Calculated properties

When AlZnPdRh (P4mm) (under uniaxial strain of +3% in the [110] direction) is calculated with r2SCAN meta-GGA, the lowest zone-center optical phonon frequency (negative if imaginary) is 110.9 1/cm. When Ir₃CoNb₂ (R3̄m) is calculated with SevenNet-0 (machine-learned potential), the V/N is 15.1 Å^3/atom. We ran DFT-LDA on Li2YSbSe4 (P2/m) and found that its formation enthalpy is -1.20 eV per atom. We ran PET-OMat-S (machine-learned potential) on NiLiHf (I4mm) and found that its second-order elastic constant C44 is 27.88 GPa, its Poisson's ratio (Voigt–Reuss–Hill average) is 0.308, its longitudinal sound speed in the polycrystalline material is 3.757 km/s, its isotropic aggregate V_S is 1.980 km/s and its θ_D from the mean sound velocity is 266.3 K. We ran RPA@r²SCAN on RhRbCs₂F₆ (R3̄) (remark: doubtful: it includes the strain energy of another functional's geometry) and found that its formation enthalpy is -2.57 eV per atom. We ran HSE06 hybrid DFT on ThNBr (P4/nmm) (biaxial ε_∥ = -1%, (001) plane) (remark: doubtful: it relaxed to a cell whose proportions differ from the given one's by over 8%) and found that its calculated band gap is 3.79 eV. We ran r2SCAN meta-GGA on ordered Sc₀.₂₅In₀.₂₅Ga₀.₅N (P3m1) (at p = 4.5 GPa) and found that its dilatation ΔV/V is -2.599 %. When SrTe (P6₃/mmc) (at p = 1.5 GPa) is calculated with HSE06 hybrid DFT, the dilatation ΔV/V is -3.993 %. We ran DFT (PBEsol) on Ti2MoB2 (P4/mbm) (remark: without LO-TO splitting) and found that its highest phonon wavenumber at q = 0 (without LO–TO splitting) is 698 1/cm. We ran r2SCAN meta-GGA on AuHf₂C (R3m) (using the Nb₂AuC cell parameters) and found that its phonon-limited basal-plane resistivity at room temperature is 40.79 μΩ cm, its c-axis resistivity due to electron-phonon scattering at room temperature is 130.9 μΩ cm, its electron-phonon mass enhancement parameter λ is 1.036 and its average distance an electron travels between collisions at room temperature is 1.964 nm. When Sn₂Cd₂NAs₃ (C2) is calculated with HSE06 hybrid DFT, the formation enthalpy is -0.02 eV per atom. When ZrCaO₃ (Pm3̄m) (using the CaGeO₃ cell parameters) is calculated with DFT-LDA, the calculated minimum direct band gap is 2.778 eV.